formula	symmetry	system	functional	remark	result
magnesium oxide MgO	-	lithium atom occupying a magnesium lattice site, charge 0, spin 1/2, about C4v symmetry, nucleus: Mg with 6 O at 2.01 to 2.21 Å, 2.21 Å from the atom with the most spin	DFT-HSE06	HSE06, which gave the structure, may spread the hole too far	C_Q(²⁵Mg) 4.99 MHz; asymmetry parameter η 0.00; net spin within the atom's Voronoi cell 0.004 electrons; N_s↑ − N_s↓ in the atom's PAW sphere -0.003 electrons; d-projected spin magnetization within the atom's PAW sphere 0.002 electrons
4H-SiC	-	scandium atom occupying a silicon lattice site neighboring a magnesium atom occupying a silicon lattice site, 4H polytype, charge -1, spin 1, on the hexagonal site of Si and the quasi-cubic site of Si, about C1 symmetry, nucleus: Mg with 4 C at 2.06 to 2.14 Å, part of the defect, 2.09 Å from the atom with the most spin	r2SCAN on HSE06 geometries	the ground state is unsure	C_Q(²⁵Mg) -13.1 MHz; net spin within the atom's Voronoi cell 0.068 electrons
monoclinic HfO2	-	sulfur atom occupying an oxygen lattice site neighboring a magnesium atom occupying a hafnium lattice site, charge -1, spin 1/2, on the O site with 3 Hf at a mean 2.08 Å, about C1 symmetry, nucleus: Mg with 4 O at 1.95 to 2.21 Å and 1 S at 2.36 Å, part of the defect, 2.36 Å from the atom with the most spin	PBEsol on HSE06 geometries	this charge is never the stable one	C_Q(²⁵Mg) -7.52 MHz; net spin within the atom's Voronoi cell 0.010 electrons
cubic BN	No. 216	magnesium atom occupying a boron lattice site neighboring a magnesium atom occupying a boron lattice site, charge -1, spin 1/2, about C2v symmetry, nucleus: Mg with 4 N at 1.82 to 1.86 Å, part of the defect, 1.86 Å from the atom with the most spin, mean of 2 alike	DD-PBE0 on HSE06 geometries	-	C_Q(²⁵Mg) 16.9 MHz; net spin within the atom's Voronoi cell 0.016 electrons
gallium phosphide GaP	-	hydrogen at an interstitial site neighboring a magnesium atom occupying a gallium lattice site, charge -1, spin 1/2, about Cs symmetry, nucleus: Mg with 1 H at 2.13 Å and 4 P at 2.44 to 2.49 Å, part of the defect, 3.92 Å from the atom with the most spin	DFT-HSE06	this charge is never the stable one	C_Q(²⁵Mg) 6.02 MHz; asymmetry parameter η 0.20; net spin within the atom's Voronoi cell 0.035 electrons; N_s↑ − N_s↓ in the atom's PAW sphere 0.003 electrons; integrated p spin density inside the atomic PAW sphere 0.002 electrons; d-projected spin magnetization within the atom's PAW sphere 0.003 electrons
beta-Ga2O3	-	magnesium atom occupying a gallium lattice site neighboring a magnesium atom occupying a gallium lattice site, charge 0, spin 1, on the Ga site with 4 O at a mean 1.84 Å and the Ga site with 6 O at a mean 2.00 Å, about C1 symmetry, nucleus: Mg with 4 O at 1.87 to 1.99 Å, part of the defect, 1.97 Å from the atom with the most spin	r2SCAN on HSE06 geometries	-	C_Q(²⁵Mg) -16.3 MHz; net spin within the atom's Voronoi cell -0.008 electrons
θ-Al2O3	-	magnesium atom occupying an aluminum lattice site, charge 0, spin 1/2, on the Al site with 6 O at a mean 1.93 Å, about C1 symmetry, nucleus: Mg with 6 O at 1.96 to 2.12 Å, part of the defect, 2.12 Å from the atom with the most spin	PBEsol on HSE06 geometries	HSE06, which gave the structure, may spread the hole too far	C_Q(²⁵Mg) 5.46 MHz; net spin within the atom's Voronoi cell -0.003 electrons
cubic In2O3	-	molybdenum atom occupying an indium lattice site neighboring a magnesium atom occupying an indium lattice site, charge +1, spin 1/2, on the In site with 6 O at a mean 2.18 Å and the In site with 6 O at a mean 2.19 Å, about C1 symmetry, nucleus: Mg with 5 O at 2.04 to 2.18 Å, part of the defect, 3.45 Å from the atom with the most spin	r2SCAN on HSE06 geometries	-	C_Q(²⁵Mg) 7.80 MHz; net spin within the atom's Voronoi cell 0.001 electrons
wurtzite AlN	P63mc	Mg on Al's site next to Zn on Al's site, charge +1, spin 3/2, about C1 symmetry, nucleus: Mg with 4 N at 1.98 to 2.25 Å, part of the defect, 2.25 Å from the atom with the most spin	r2SCAN on HSE06 geometries	the ground state is unsure	C_Q(²⁵Mg) 18.1 MHz; net spin within the atom's Voronoi cell 0.035 electrons
zinc oxide ZnO	-	magnesium atom occupying a zinc lattice site neighboring a silver atom occupying a zinc lattice site, charge 0, spin 1/2, about C1 symmetry, nucleus: Mg with 4 O at 1.92 to 1.96 Å, part of the defect, 3.37 Å from the atom with the most spin	PBEsol on HSE06 geometries	-	C_Q(²⁵Mg) -2.69 MHz; net spin within the atom's Voronoi cell 0.000 electrons
gallium nitride GaN	-	magnesium atom occupying a gallium lattice site neighboring an indium atom occupying a gallium lattice site, charge 0, spin 1/2, about C1 symmetry, nucleus: Mg with 4 N at 2.03 to 2.05 Å, part of the defect, 2.05 Å from the atom with the most spin	DD-PBE0 on HSE06 geometries	may not be the lowest state of this charge; the cell is far too small for this state; sensitive to the k-mesh	C_Q(²⁵Mg) 2.41 MHz; net spin within the atom's Voronoi cell 0.001 electrons
rutile TiO2	P42/mnm	Mg on Ti's site next to interstitial H, charge 0, spin 1/2, about C1 symmetry, nucleus: Mg with 6 O at 2.02 to 2.09 Å, part of the defect, 2.09 Å from the atom with the most spin	PBEsol on HSE06 geometries	this charge is never the stable one	C_Q(²⁵Mg) 2.09 MHz; net spin within the atom's Voronoi cell -0.002 electrons
alpha-quartz SiO2	-	magnesium atom occupying a silicon lattice site neighboring a gallium atom occupying a silicon lattice site, charge 0, spin 1/2, about C1 symmetry, nucleus: Mg with 4 O at 1.83 to 2.27 Å, part of the defect, 2.13 Å from the atom with the most spin	DFT-HSE06	-	C_Q(²⁵Mg) -24.2 MHz; asymmetry parameter η 0.24; net spin within the atom's Voronoi cell -0.002 electrons; N_s↑ − N_s↓ in the atom's PAW sphere -0.001 electrons; integrated p spin density inside the atomic PAW sphere -0.001 electrons